Computed values

| compound | functional | remark | result |
|---|---|---|---|
| H dissolved in W with a vacancy fraction of 8 ppm at T = 500 °C | DFT (PBE) | - | migration energy barrier 0.159 eV; binding energy of the trap 1.29 eV |
| H in Cu (c_Y = 2000 ppm, T = 300 °C) | VASP (PBEsol) | - | migration energy barrier 0.410 eV; binding energy of the trap 0.0872 eV; log10 of the apparent Sieverts' law constant in mol/(m³ Pa^0.5) -2.89; log10 of the permeability in mol m⁻¹ s⁻¹ Pa^(−1/2) -12.79 |
| H in Mo (c_Ti = 10 ppm, T = 250 °C) | DFT (PBE) | - | migration energy barrier 0.119 eV; binding energy of the trap 0.206 eV |
| H in Al with 100 ppm vacancies at 260 °C | Our DFT code (LDA) | - | migration energy barrier 0.164 eV; binding energy of the trap 0.338 eV; log10(D_app [m²/s]) -8.344; log10 of the permeability in mol m⁻¹ s⁻¹ Pa^(−1/2) -13.19 |
| dissolved hydrogen in tungsten containing 200 parts per million zirconium and held at 280 °C and +0.8 GPa | VASP (PBEsol) | positive pressure is hydrostatic tension | migration energy barrier 0.150 eV; log10(D_app [m²/s]) -8.471 |
| H in Mo with 1000 ppm Sc at 150 °C | DFT (PBE) | - | migration energy barrier 0.119 eV; binding energy of the trap 0.265 eV |
| dissolved hydrogen in tungsten containing 200 parts per million hafnium and held at 280 °C and +0.8 GPa | VASP (PBEsol) | positive pressure is hydrostatic tension | migration energy barrier 0.150 eV; log10(D_app [m²/s]) -8.446 |
| H in Cu (c_Ti = 8 ppm, T = 160 °C) | VASP (PBEsol) | - | migration energy barrier 0.410 eV; binding energy of the trap 0.100 eV; log10(D_app [m²/s]) -11.09; log10 of the permeability in mol m⁻¹ s⁻¹ Pa^(−1/2) -14.62 |